Calculated properties

tetragonal ScZrO (scandium zirconium oxide) (P4/nmm) by HSE06 hybrid DFT (remark: without LO-TO splitting) => maximum zone-center phonon frequency (no LO-TO splitting) 422 cm⁻¹
1T-ZrTe2 (P-3m1), +1% uniaxial strain along [11-20] by BEEF-vdW (remark: without LO-TO splitting) => maximum zone-center phonon frequency (no LO-TO splitting) 202 cm⁻¹
cubic Pt-Cu-Al compound PtCu2Al (F-43m) by HSE06 hybrid DFT (remark: without LO-TO splitting) => maximum zone-center phonon frequency (no LO-TO splitting) 278 cm⁻¹
rhombohedral Nb2AuC (niobium gold carbide) (R3m) by PET-OMAD-S (machine-learned potential) (remark: without LO-TO splitting) => maximum zone-center phonon frequency (no LO-TO splitting) 649 cm⁻¹
tetragonal In5As4Sb (I-4) by GFN1-xTB (tight binding) (remark: without LO-TO splitting) => maximum zone-center phonon frequency (no LO-TO splitting) 227 cm⁻¹
monoclinic ScSn3C3N (Pm) by SevenNet-0 (machine-learned potential) (remark: without LO-TO splitting) => maximum zone-center phonon frequency (no LO-TO splitting) 697 cm⁻¹
tetragonal V-Ni-Ag compound VNi2Ag (P4/mmm) by vdW-DF2 (remark: without LO-TO splitting) => maximum zone-center phonon frequency (no LO-TO splitting) 253 cm⁻¹
trigonal WMo3S6Te2 (P3m1) by rVV10 (remark: without LO-TO splitting) => maximum zone-center phonon frequency (no LO-TO splitting) 430 cm⁻¹